Calculations on lattice diffusion of Al in Cu with RPBE+D4 (remark: the same calculation in r2SCAN missed its lab check) yield a migration energy of the Al–vacancy pair on Cu sites of 0.78 eV.